Calculated properties

Q: What does HSE give for a niobium atom occupying a zirconium lattice site in ZrO₂ in Pca2₁ (remark: a charge may not be stable; the carriers may be the host's own; a further charge may be stable; this method missed its lab check)?
A: The lowest stable charge state q is -5 e.

Q: What does r2SCAN+rVV10 with HSE06 band edges give for a tantalum atom occupying a cadmium lattice site in ordered Mg₀.₇₅Cd₀.₂₅Te in P-43m (ordered alloy)?
A: The lowest stable charge state q is 0.00 e.